When an In atom (bonded to 5 O; 3.67 Å from the defect) at an O vacancy with one H 2.2 Å away (charge -1; as H on metal; the missing O was bonded to 2 In and 1 Zn; the metals nearest to the vacant site are In at 1.6 Å, Zn at 1.7 Å, In at 2.4 Å, Ga at 3.3 Å and In at 3.5 Å) in amorphous In-Ga-Zn oxide (In:Ga:Zn = 3:1:1) is calculated with LAK on r²SCAN geometries (remark: such values missed their lab check, which had only other elements; a learned potential made the glass; it may ionize in a larger cell; metals trap two of the electrons, and in HSE06 such forms are almost never as stable as charge +1), the ¹¹⁵In quadrupolar coupling constant C_Q is 304 MHz. When an In atom (bonded to 5 O; 2.20 Å from the defect) at an O vacancy (charge +2; the missing O was bonded to 3 In; nearest metals In at 2.2 Å, In at 2.4 Å, In at 2.7 Å, Ga at 2.8 Å and Zn at 3.3 Å) in amorphous In-Ga-Zn oxide (In:Ga:Zn = 2:3:1) is calculated with DFT-r2SCAN (remark: such values missed their lab check, which had only other elements; a learned potential made the glass), the ¹¹⁵In quadrupolar coupling constant C_Q is 213 MHz and the quadrupole asymmetry parameter η is 0.80. When an In atom (bonded to 6 O at 2.16 to 2.31 Å) in amorphous In-Ga oxide (In:Ga = 2:1) (defect-free, quenched sample 8) is calculated with HSE06 on r²SCAN geometries (remark: such values missed their lab check, which had only other elements; a learned potential made the glass), the ¹¹⁵In quadrupolar coupling constant C_Q is 227 MHz. We ran DFT-r2SCAN on an In atom (bonded to 6 O; 3.48 Å from the defect) at an O vacancy holding one H (charge +1; as H on metal; the missing O was bonded to 2 In and 2 Zn; nearest metals Zn at 1.9 Å, In at 2.1 Å, Zn at 2.6 Å, In at 3.0 Å and In at 3.6 Å) in a-InZnO (In:Zn = 1:1) (remark: such values missed their lab check, which had only other elements; a learned potential made the glass; the sign means little, as η is near 1) and found that its ¹¹⁵In quadrupolar coupling constant C_Q is -112 MHz and its quadrupole asymmetry parameter η is 0.91. We ran HSE06 on r²SCAN geometries on an In atom (bonded to 6 O; 3.64 Å from the defect) at an O vacancy with one H 3.7 Å away (charge +1; as H on metal; the missing O was bonded to 3 In and 1 Zn; the metals nearest to the vacant site are Zn at 1.6 Å, In at 2.1 Å, In at 2.6 Å, Zn at 3.0 Å and In at 3.0 Å) in amorphous In-Ga-Zn oxide (In:Ga:Zn = 5:1:3) (remark: such values missed their lab check, which had only other elements; a learned potential made the glass) and found that its ¹¹⁵In quadrupolar coupling constant C_Q is 217 MHz. When an In atom (bonded to 4 O and 1 H; to 5 O without the defect; 1.93 Å from the defect) at an O vacancy holding two H (charge +2; as one H on metal and a hydroxyl; the missing O was bonded to 2 In and 1 Ga; nearest metals Ga at 1.8 Å, In at 2.0 Å, In at 2.3 Å, In at 3.2 Å and In at 3.5 Å) in amorphous In-Ga-Zn-O (In:Ga:Zn = 10:1:1) is calculated with HSE06 on r²SCAN geometries (remark: such values missed their lab check, which had only other elements; a learned potential made the glass), the ¹¹⁵In quadrupolar coupling constant C_Q is 217 MHz. When an In atom (bonded to 6 O; 3.30 Å from the defect) at interstitial H (charge -1; as H on metal; nearest metals Zn at 1.6 Å, Zn at 1.7 Å, Zn at 3.2 Å, Zn at 3.2 Å and Zn at 3.2 Å) in a-InZnO (In:Zn = 1:2) is calculated with DFT-r2SCAN (remark: such values missed their lab check, which had only other elements; a learned potential made the glass; usually not the lowest form at this charge), the ¹¹⁵In quadrupolar coupling constant C_Q is 124 MHz and the quadrupole asymmetry parameter η is 0.40. We ran LAK on r²SCAN geometries on an In atom (bonded to 6 O; to 5 O without the defect; 3.86 Å from the defect) at interstitial H (charge -1; as a hydroxyl; nearest metals Ga at 2.4 Å, Ga at 2.5 Å, In at 3.1 Å, Ga at 3.3 Å and Ga at 3.3 Å) in amorphous In-Ga-Zn-O (In:Ga:Zn = 1:2:1) (remark: such values missed their lab check, which had only other elements; a learned potential made the glass; metals trap two of the electrons, and in HSE06 such forms are almost never as stable as charge +1; includes a lasting rearrangement of the glass) and found that its ¹¹⁵In quadrupolar coupling constant C_Q is -164 MHz. When an In atom (bonded to 6 O at 2.01 to 2.38 Å) in amorphous In-Ga oxide (In:Ga = 3:1) (defect-free, quenched sample 5) is calculated with HSE06 on r²SCAN geometries (remark: such values missed their lab check, which had only other elements; a learned potential made the glass), the ¹¹⁵In quadrupolar coupling constant C_Q is -340 MHz. We ran HSE06 on r²SCAN geometries on an In atom (bonded to 5 O; 3.87 Å from the defect) at an O vacancy (charge +2; the missing O was bonded to 4 In; nearest metals In at 2.1 Å, In at 2.3 Å, In at 2.5 Å, In at 2.6 Å and In at 3.3 Å) in a-InZnO (In:Zn = 2:1) (remark: such values missed their lab check, which had only other elements; a learned potential made the glass) and found that its ¹¹⁵In quadrupolar coupling constant C_Q is -202 MHz. We ran LAK on r²SCAN geometries on an In atom (bonded to 6 O; 3.79 Å from the defect) at an O vacancy with one H 2.6 Å away (charge -1; as H on metal; the missing O was bonded to 1 In, 1 Ga and 2 Zn; the metals nearest to the vacant site are Ga at 1.6 Å, In at 1.7 Å, Zn at 2.2 Å, Zn at 2.3 Å and Zn at 3.6 Å) in amorphous In-Ga-Zn-O (In:Ga:Zn = 2:1:1) (remark: such values missed their lab check, which had only other elements; a learned potential made the glass; metals trap two of the electrons, and in HSE06 such forms are almost never as stable as charge +1) and found that its ¹¹⁵In quadrupolar coupling constant C_Q is -160 MHz. When an In atom (bonded to 6 O; 2.62 Å from the defect) at interstitial H (charge -1; as a hydroxyl; nearest metals Zn at 2.4 Å, Zn at 2.4 Å, In at 2.6 Å, In at 2.7 Å and Ga at 3.1 Å) in amorphous In-Ga-Zn-O (In:Ga:Zn = 5:1:6) is calculated with HSE06 on r²SCAN geometries (remark: such values missed their lab check, which had only other elements; a learned potential made the glass; it may ionize in a larger cell; metals trap two of the electrons, and in HSE06 such forms are almost never as stable as charge +1), the ¹¹⁵In quadrupolar coupling constant C_Q is -229 MHz. We ran DFT-r2SCAN on an In atom (bonded to 5 O at 2.06 to 2.40 Å) in amorphous In-Ga-Zn oxide (In:Ga:Zn = 3:2:1) (defect-free, quenched sample 6) (remark: such values missed their lab check, which had only other elements; a learned potential made the glass) and found that its ¹¹⁵In quadrupolar coupling constant C_Q is 138 MHz and its quadrupole asymmetry parameter η is 0.82. We ran LAK on r²SCAN geometries on an In atom (bonded to 5 O; 3.74 Å from the defect) at interstitial H (charge +1; as a hydroxyl; nearest metals Zn at 2.2 Å, Zn at 2.4 Å, Zn at 2.4 Å, Zn at 2.5 Å and Zn at 3.2 Å) in amorphous In-Ga-Zn-O (In:Ga:Zn = 2:1:3) (remark: such values missed their lab check, which had only other elements; a learned potential made the glass; includes a lasting rearrangement of the glass) and found that its ¹¹⁵In quadrupolar coupling constant C_Q is 212 MHz. When an In atom (bonded to 6 O; 3.56 Å from the defect) at interstitial H (charge -1; as a hydroxyl; nearest metals Ga at 2.3 Å, Ga at 2.5 Å, In at 2.5 Å, In at 3.2 Å and In at 3.2 Å) in a-InGaO (In:Ga = 1:1) is calculated with LAK on r²SCAN geometries (remark: such values missed their lab check, which had only other elements; a learned potential made the glass; metals trap two of the electrons, and in HSE06 such forms are almost never as stable as charge +1; includes a lasting rearrangement of the glass), the ¹¹⁵In quadrupolar coupling constant C_Q is -284 MHz. When an In atom (bonded to 6 O; 2.66 Å from the defect) at an O vacancy holding one H (charge -1; as H on metal; the missing O was bonded to 1 In and 3 Zn; nearest metals Zn at 1.3 Å, In at 2.0 Å, Zn at 2.1 Å, Zn at 2.3 Å and Zn at 3.1 Å) in a-InZnO (In:Zn = 1:3) is calculated with HSE06 on r²SCAN geometries (remark: such values missed their lab check, which had only other elements; a learned potential made the glass; it may ionize in a larger cell; metals trap two of the electrons, and in HSE06 such forms are almost never as stable as charge +1), the ¹¹⁵In quadrupolar coupling constant C_Q is -260 MHz. We ran HSE06 on r²SCAN geometries on an In atom (bonded to 5 O; 2.98 Å from the defect) at an O vacancy holding two H (charge +2; as one H on metal and a hydroxyl; the missing O was bonded to 4 Zn; nearest metals Zn at 1.7 Å, Zn at 2.0 Å, Zn at 2.2 Å, Zn at 2.6 Å and In at 3.1 Å) in a-InZnO (In:Zn = 1:5) (remark: such values missed their lab check, which had only other elements; a learned potential made the glass; includes a lasting rearrangement of the glass) and found that its ¹¹⁵In quadrupolar coupling constant C_Q is 179 MHz. When an In atom (bonded to 6 O at 2.09 to 2.37 Å) in amorphous In-Ga oxide (In:Ga = 1:2) (defect-free, quenched sample 4) is calculated with DFT-r2SCAN (remark: such values missed their lab check, which had only other elements; a learned potential made the glass), the ¹¹⁵In quadrupolar coupling constant C_Q is -301 MHz and the quadrupole asymmetry parameter η is 0.45. We ran LAK on r²SCAN geometries on an In atom (bonded to 5 O; 3.41 Å from the defect) at an O vacancy (charge 0; the missing O was bonded to 1 In and 2 Zn; nearest metals Zn at 1.8 Å, In at 1.8 Å, Zn at 1.8 Å, In at 3.4 Å and In at 3.4 Å) in amorphous In-Ga-Zn-O (In:Ga:Zn = 1:3:2) (remark: such values missed their lab check, which had only other elements; a learned potential made the glass) and found that its ¹¹⁵In quadrupolar coupling constant C_Q is 261 MHz. When an In atom (bonded to 5 O at 2.06 to 2.15 Å) in a-InZnO (In:Zn = 5:1) (quenched sample no. 3, free of defects) is calculated with HSE06 on r²SCAN geometries (remark: such values missed their lab check, which had only other elements; a learned potential made the glass), the ¹¹⁵In quadrupolar coupling constant C_Q is 254 MHz. We ran HSE06 on r²SCAN geometries on an In atom (bonded to 6 O; to 5 O without the defect; 2.83 Å from the defect) at interstitial H (charge -1; as a hydroxyl; nearest metals In at 2.5 Å, In at 2.6 Å, In at 2.8 Å, In at 2.8 Å and In at 3.0 Å) in amorphous In<sub>2</sub>O<sub>3</sub> (remark: such values missed their lab check, which had only other elements; a learned potential made the glass; it may ionize in a larger cell; metals trap two of the electrons, and in HSE06 such forms are almost never as stable as charge +1; includes a lasting rearrangement of the glass) and found that its ¹¹⁵In quadrupolar coupling constant C_Q is 325 MHz. When an In atom (bonded to 6 O; 2.91 Å from the defect) at an O vacancy with one H 2.4 Å away (charge -1; as H on metal; the missing O was bonded to 1 Ga and 2 Zn; the metals nearest to the vacant site are Zn at 1.5 Å, Ga at 1.6 Å, Zn at 1.6 Å, Zn at 3.5 Å and Ga at 3.6 Å) in InGaZnO<sub>4</sub> in a low-density amorphous state at 5.24 g/cm³ is calculated with DFT-r2SCAN (remark: such values missed their lab check, which had only other elements; a learned potential made the glass; metals trap two of the electrons, and in HSE06 such forms are almost never as stable as charge +1), the ¹¹⁵In quadrupolar coupling constant C_Q is 204 MHz and the quadrupole asymmetry parameter η is 0.84. We ran DFT-r2SCAN on an In atom (with a share of the trapped electrons; neighbours O at 2.09, 2.20 and 2.21 Å; nearest metal In at 2.80 Å; 2.71 Å from the defect) at interstitial H (charge -1; as a hydroxyl; nearest metals Ga at 2.3 Å, Ga at 2.6 Å, In at 2.7 Å, Ga at 2.8 Å and Ga at 3.1 Å) in amorphous In-Ga oxide (In:Ga = 1:5) (remark: such values missed their lab check, which had only other elements; a learned potential made the glass; metals trap two of the electrons, and in HSE06 such forms are almost never as stable as charge +1) and found that its ¹¹⁵In quadrupolar coupling constant C_Q is -308 MHz and its quadrupole asymmetry parameter η is 0.30. We ran HSE06 on r²SCAN geometries on an In atom (bonded to 6 O; to 7 O without the defect; 2.66 Å from the defect) at an O vacancy (charge 0; the missing O was bonded to 4 In; nearest metals In at 1.6 Å, In at 1.9 Å, In at 2.0 Å, In at 2.7 Å and In at 3.6 Å) in amorphous In-Ga-Zn oxide (In:Ga:Zn = 4:1:1) (remark: such values missed their lab check, which had only other elements; a learned potential made the glass) and found that its ¹¹⁵In quadrupolar coupling constant C_Q is 139 MHz. We ran DFT-r2SCAN on an In atom (with a share of the trapped electrons; neighbours O at 2.17, 2.18, 2.50 and 2.53 Å; nearest metal Zn at 2.66 Å; 1.79 Å from the defect) at an O vacancy holding one H (charge -1; as H on metal; the missing O was bonded to 1 In and 3 Zn; nearest metals Zn at 1.7 Å, In at 1.8 Å, Zn at 2.2 Å, Zn at 2.5 Å and Zn at 3.5 Å) in amorphous In-Ga-Zn-O (In:Ga:Zn = 1:1:2) (remark: such values missed their lab check, which had only other elements; a learned potential made the glass; it may ionize in a larger cell; metals trap two of the electrons, and in HSE06 such forms are almost never as stable as charge +1; the sign means little, as η is near 1) and found that its ¹¹⁵In quadrupolar coupling constant C_Q is 258 MHz and its quadrupole asymmetry parameter η is 0.92. When an In atom (bonded to 5 O; 2.85 Å from the defect) at interstitial H (charge -1; as a hydroxyl; nearest metals Zn at 2.6 Å, In at 2.6 Å, In at 2.9 Å, In at 2.9 Å and In at 3.0 Å) in amorphous In-Ga-Zn oxide (In:Ga:Zn = 2:1:2) is calculated with DFT-r2SCAN (remark: such values missed their lab check, which had only other elements; a learned potential made the glass; it may ionize in a larger cell; metals trap two of the electrons, and in HSE06 such forms are almost never as stable as charge +1), the ¹¹⁵In quadrupolar coupling constant C_Q is 187 MHz and the quadrupole asymmetry parameter η is 0.42.